## Fe₈O₉ in P1̄, No. 2
Boltzmann equation in r²SCAN+U results
average frequency-normalised phonon broadening at room temperature from r2SCAN+U Boltzmann transport calculations: 3.72 %

## pyrochlore Lu₂O₇V₂
Boltzmann equation in r²SCAN+U results
average frequency-normalised phonon broadening at room temperature from r2SCAN+U Boltzmann transport calculations: 13.33 %

## MnO₄SnZn in P4₁22, No. 91, temperature: 300
Boltzmann equation in r²SCAN+U results
average frequency-normalised phonon broadening at room temperature from r2SCAN+U Boltzmann transport calculations: 1.83 %
proportion of κ_lat due to intermode phonon tunnelling at room temperature (Boltzmann transport, r²SCAN+U): 4.04 %

## Fe3Ga2(PO4)4 in P-1, temperature: 300
Boltzmann equation in r²SCAN+U results
average frequency-normalised phonon broadening at room temperature from r2SCAN+U Boltzmann transport calculations: 3.40 %
proportion of κ_lat due to intermode phonon tunnelling at room temperature (Boltzmann transport, r²SCAN+U): 18.17 %

## Ag₂CuGeO₄ in C2/m, No. 12, temperature: 300
Boltzmann equation in r²SCAN+U results
average frequency-normalised phonon broadening at room temperature from r2SCAN+U Boltzmann transport calculations: 1.34 %
proportion of κ_lat due to intermode phonon tunnelling at room temperature (Boltzmann transport, r²SCAN+U): 1.70 %

## Mn₂O₆Pb in P3̄1m, No. 162, temperature: 300
Boltzmann equation in r²SCAN+U results
average frequency-normalised phonon broadening at room temperature from r2SCAN+U Boltzmann transport calculations: 0.76 %
proportion of κ_lat due to intermode phonon tunnelling at room temperature (Boltzmann transport, r²SCAN+U): 1.33 %

## Sr2FeSbO6 in P21/c, temperature: 300
Boltzmann equation in r²SCAN+U results
average frequency-normalised phonon broadening at room temperature from r2SCAN+U Boltzmann transport calculations: 3.04 %
proportion of κ_lat due to intermode phonon tunnelling at room temperature (Boltzmann transport, r²SCAN+U): 19.62 %

## Cu₃Fe₂MgO₈ in C2/m, No. 12, temperature: 300, grain: 20
Boltzmann equation in r²SCAN+U results
average frequency-normalised phonon broadening at room temperature from r2SCAN+U Boltzmann transport calculations: 1.18 %
proportion of κ_lat due to intermode phonon tunnelling at room temperature (Boltzmann transport, r²SCAN+U): 2.49 %

## Mg₃O₄V in P2/c, No. 13
Boltzmann equation in r²SCAN+U results
average frequency-normalised phonon broadening at room temperature from r2SCAN+U Boltzmann transport calculations: 0.66 %

## CuGd₃O₆ in P1̄, No. 2, temperature: 300
Boltzmann equation in r²SCAN+U results
average frequency-normalised phonon broadening at room temperature from r2SCAN+U Boltzmann transport calculations: 2.65 %
proportion of κ_lat due to intermode phonon tunnelling at room temperature (Boltzmann transport, r²SCAN+U): 12.81 %

## MgNi₄O₈ in Imm2, No. 44, temperature: 300
Boltzmann equation in r²SCAN+U results
average frequency-normalised phonon broadening at room temperature from r2SCAN+U Boltzmann transport calculations: 0.90 %
proportion of κ_lat due to intermode phonon tunnelling at room temperature (Boltzmann transport, r²SCAN+U): 1.00 %

## K₂MnO₇V₂ in P4̄2₁m, No. 113
Boltzmann equation in r²SCAN+U results
average frequency-normalised phonon broadening at room temperature from r2SCAN+U Boltzmann transport calculations: 9.68 %

## CuMnCl3 in C2/m, temperature: 300
Boltzmann equation in r²SCAN+U+rVV10 results
average frequency-normalised phonon broadening at room temperature from r2SCAN+U Boltzmann transport calculations: 6.97 %
proportion of κ_lat due to intermode phonon tunnelling at room temperature (Boltzmann transport, r²SCAN+U): 12.77 %

## BiLaMn₄O₁₂ in P3̄1m, No. 162, temperature: 300
Boltzmann equation in r²SCAN+U results
average frequency-normalised phonon broadening at room temperature from r2SCAN+U Boltzmann transport calculations: 0.91 %
proportion of κ_lat due to intermode phonon tunnelling at room temperature (Boltzmann transport, r²SCAN+U): 4.00 %

## Cu₇LaO₁₂ in Im3̄, No. 204
Boltzmann equation in r²SCAN+U results
average frequency-normalised phonon broadening at room temperature from r2SCAN+U Boltzmann transport calculations: 0.86 %

## Mg2VO3 in I4/mmm, temperature: 300
Boltzmann equation in r²SCAN+U results
average frequency-normalised phonon broadening at room temperature from r2SCAN+U Boltzmann transport calculations: 0.76 %
proportion of κ_lat due to intermode phonon tunnelling at room temperature (Boltzmann transport, r²SCAN+U): 0.93 %

## Na3CrF6 in P21/c
Boltzmann equation in r²SCAN+U results
average frequency-normalised phonon broadening at room temperature from r2SCAN+U Boltzmann transport calculations: 9.75 %

## LaMoO3 in Pnma, temperature: 300
Boltzmann equation in r²SCAN+U results
average frequency-normalised phonon broadening at room temperature from r2SCAN+U Boltzmann transport calculations: 2.20 %
proportion of κ_lat due to intermode phonon tunnelling at room temperature (Boltzmann transport, r²SCAN+U): 7.21 %

## neltnerite (CaMn₆O₁₂Si), temperature: 300
Boltzmann equation in r²SCAN+U results
average frequency-normalised phonon broadening at room temperature from r2SCAN+U Boltzmann transport calculations: 2.36 %
proportion of κ_lat due to intermode phonon tunnelling at room temperature (Boltzmann transport, r²SCAN+U): 31.68 %

## MnO₆TeZn in P4₂nm, No. 102, temperature: 300
Boltzmann equation in r²SCAN+U results
average frequency-normalised phonon broadening at room temperature from r2SCAN+U Boltzmann transport calculations: 1.04 %
proportion of κ_lat due to intermode phonon tunnelling at room temperature (Boltzmann transport, r²SCAN+U): 2.27 %

## AlCrO₈W₂ in Cm, No. 8, temperature: 300
Boltzmann equation in r²SCAN+U results
average frequency-normalised phonon broadening at room temperature from r2SCAN+U Boltzmann transport calculations: 1.25 %
proportion of κ_lat due to intermode phonon tunnelling at room temperature (Boltzmann transport, r²SCAN+U): 2.10 %

## GeO₉V₃ in P4/ncc, No. 130, temperature: 300
Boltzmann equation in r²SCAN+U results
average frequency-normalised phonon broadening at room temperature from r2SCAN+U Boltzmann transport calculations: 5.82 %
proportion of κ_lat due to intermode phonon tunnelling at room temperature (Boltzmann transport, r²SCAN+U): 33.76 %

## K4Fe3F12 in R-3m
Boltzmann equation in r²SCAN+U results
average frequency-normalised phonon broadening at room temperature from r2SCAN+U Boltzmann transport calculations: 10.2 %

## Mg₄O₅V in C2/m, No. 12, temperature: 300
Boltzmann equation in r²SCAN+U results
average frequency-normalised phonon broadening at room temperature from r2SCAN+U Boltzmann transport calculations: 0.68 %
proportion of κ_lat due to intermode phonon tunnelling at room temperature (Boltzmann transport, r²SCAN+U): 1.82 %